First-principles data

| Crystal | Space group | System | Theory | Theoretical widest band gap in the vicinity of the Fermi level [eV] | Theoretical gap between the highest occupied and lowest unoccupied levels [eV] | experimental value |
|---|---|---|---|---|---|---|
| ZrO2 | P42/nmc | Nb substituting for Zr, 1 in 8 | PBEsol | 3.306 | 0.000 | undoped ZrO2 (tetragonal, P42/nmc): band gap = 5.8 eV |